Calculated properties

orthorhombic TaMn2B4 (#71) by r²SCAN → ratio of the second-largest to the largest principal plasma energy 0.88, solar-weighted absorptance of a planar surface 44 %, T_vis (daylight, 10 nm thick film) 21 %, plasmonic quality factor −ε_1/ε_2 at 633 nm 0.00, reflectivity R(λ = 633 nm) 56 %, polarization contrast in reflectance at 633 nm 5 points
cubic BiPtSe (#198) by phonons alone in r2SCAN, at 300 K → mean free path of conduction electrons at room temperature with the r2SCAN meta-GGA 5.6 nm
monoclinic Na2VO3 (#15), temperature: 300 by Boltzmann equation in r2SCAN → r2SCAN average phonon linewidth-to-frequency ratio at room temperature 3.2 %, ratio of coherence conductivity κ_c to total lattice thermal conductivity κ_L at room temperature (BTE with the r2SCAN functional) 18.78 %
orthorhombic PrMg2Rh (#63) by r2SCAN with the coupling to phonons → Sommerfeld coefficient γ (r2SCAN, SOC-corrected where applicable) 9.03 mJ/(mol K²)
tetragonal Be2GeSiN4 (#82) by r²SCAN → electron density-of-states effective mass 0.65 m₀, hole DOS mass 2.68 m₀, closest approach in energy of the next band to the lowest conduction band in the vicinity of the CBM 0.00 eV, minimum directional electron effective mass 0.31 m₀, heaviest principal electron mass 0.46 m₀, energy separation between the CBM and the opposite-spin conduction band edge 0.00 eV
tetragonal La3Ni2B2N3 (#139) by r²SCAN → G 72 GPa, Young's modulus E 187 GPa
triclinic CuZn3InS5 (#1) by HSE06 → calculated minimum direct band gap 2.22 eV, calculated E_g^SOC 2.22 eV
orthorhombic CuMgVO4 (#63) by Slack's formula on r2SCAN's elastic constants → Slack-model lattice thermal conductivity κ_L at room temperature 4.53 W m⁻¹ K⁻¹
tetragonal Ca2HgZnS4 (110) (#121) by r²SCAN → surface energy per unit area 0.46 J/m2
orthorhombic Ba3WN4 (#61) by HSE06 → magnetic moment per atom 0.00 μB per atom
trigonal Tl6Si2O7 (#147) by Meep, on r2SCAN with the gap of HSE06 → efficiency of one zone of a flat lens at a wavelength of 365 nm 62.7 %
Hf6C5 (C2/m), (10-1) surface by r²SCAN → surface energy per unit area 2.01 J/m2
cubic Ir3Ge7 (#229) by r²SCAN → calculated VBM–CBM gap 0.00 eV [lab value: band gap 0 eV (a metal, no gap)]
rhombohedral ZnAl4As4Se (#160) by r2SCAN+rVV10 → magnetic moment per atom 0.00 μB per atom
wolframite-type manganese molybdate by r2SCAN+U → density ρ 5.20 g/cc, decomposition energy (negative if stable) -78 meV/atom [lab value: MnMoO4 (C2/m): density 4.05 g/cm³]
wolframite-type GaTaO4 (P2/c), (011) surface by r²SCAN → surface energy per unit area 1.16 J/m2
Fe3Si (Fm-3m) by r²SCAN → bulk modulus B 175 GPa
tetragonal Ag2CdGeTe4 (#82) by r2SCAN+rVV10 with the gap of HSE06, with independent particles → highest principal refractive index n_max (λ → ∞) 3.25, Wemple–DiDomenico oscillator energy 2.4 eV
monoclinic Mg2CdTe3 (#9) by HSE06 with spin-orbit coupling → difference between the direct and fundamental band gaps (HSE06+SOC) 0.00 eV, decrease in the HSE06 bandgap on including SOC 0.29 eV
hexagonal Fe3InSi2 (10-10) (#191) by r²SCAN → surface energy per unit area 1.56 J/m2
monoclinic Co4ZnGa11 (#10) by r²SCAN → density ρ 7.28 g/cc, decomposition energy (negative if stable) 0 meV/atom, energy of cohesion 3.42 eV atom⁻¹, DOS at the Fermi level 0.35 per eV per atom
orthorhombic LaDyIn2O6 (#31) by r²SCAN → electronic dielectric constant 4.36
monoclinic MnIrCl6 (#5) by HSE06 → calculated minimum direct band gap 0.59 eV
trigonal AlGeTe3 (#162) by r2SCAN+D4 → bulk modulus B 27 GPa